Simulation summary

PET-OMAD-S (machine-learned potential) predicts that ReRh3As4 (Pm) (under biaxial strain of -1% in the (001) plane) has a strain-induced change in total energy of 2.491 meV per atom and an average in-plane stress (σ_xx + σ_yy)/2 (tensile > 0) of -2.606 GPa.
DFT (r2SCAN) gives TiPdNiAl (P-6m2) (+1% biaxial strain in the (10-10) plane) a c-axis lattice parameter of 8.055 Å, a calculated density of 6.813 g/cm3, an average nearest-neighbor distance ⟨d_NN⟩ of 2.501 Å, a minimum first-shell distance around Ti of 2.656 Å, a longest Ti bond length in the first coordination shell of 2.989 Å and an out-of-plane strain normal to (10-10) of -0.885 %.
DFT-PBEsol gives GeC (R-3m) a calculated minimum vertical band gap of 1.628 eV.
HSE06+D3 gives C4H8N2O2Se (P-1) (under biaxial strain of +1% in the (010) plane) a mean atomic volume of 10 Å³/atom.
GW (G0W0@PBEsol) predicts that Al3GaBP5 (R3m) (biaxially strained by +1% in the (10-10) plane, cell otherwise fixed) has a calculated minimum vertical band gap of 1.713 eV.
hybrid DFT (HSE06) gives ZrBa2S2Te2 (I4/mmm) (-3% [001] uniaxial strain) a calculated minimum vertical band gap of 0.544 eV, a strain-induced change in total energy of 7.225 meV per atom and a σ (uniaxial, tension positive) of -2.503 GPa.
optB88-vdW predicts that Ti2Se (P6_3/mmc) has a calculated VBM–CBM gap of 0.0 eV.
MS-PBEl predicts that TiMoTaC3 (C2) has a N(E) within ~0.4 eV of E_F of 0.379 states/eV per atom.
DFT (r2SCAN) gives CuLa4O7 (C2/m) (at a pressure of 20 GPa) a longest La bond length in the first coordination shell of 2.674 Å and a volume change of -11.42 %.
r2SCAN+SOC gives Mg2Y2Rh4SnSi3 (P-1) (P-1 order with 42% unlike pairs) a N(E) within ~0.4 eV of E_F of 0.421 states/eV per atom.
DFT (LDA) gives SnIn2STe2 (P3m1) (remark: doubtful) a N(E) within ~0.2 eV of E_F of 0.457 states/eV per atom.
DFT (r2SCAN) gives B2 CuPd (Pm-3m) a N(E) within ~0.2 eV of E_F of 0.850 states/eV per atom, a mean Fermi speed of 3.345 10⁵ m/s, a Voigt–Reuss–Hill shear modulus of 51.39 GPa, an E_Hill of 140.4 GPa, an elastic stiffness constant C11 of 199.0 GPa and an elastic stiffness constant C12 of 161.5 GPa.